Computed values

* hexagonal Ta₂CN (space group P6̄m2, no. 187), ε_[0001] = +2.4%, uniaxial: optB88-vdW (remark: without LO-TO splitting) highest zone-center phonon 617 cm⁻¹